Compound	Case	Method	Remark	in-plane infrared intensity I_x + I_y per cell [km/mol]
Q³ α-cristobalite SiO2(101) surface (4.9 SiOH nm⁻²)	band of the rock of CH3 bonded to Si (the highest in wavenumber of 3 such; 3 modes per cell) at the reacting site before the step O-SiMe3* + Sn(NMe2)4 → O-Sn(NMe2)3* + SiMe3(NMe2) (earlier: SiMe3(NMe2) binds at O-H and loses NMe2 as HNMe2), 1.6 nm² cell	GGA-PBEsol	not checked against measurements; rough, from few k-points	410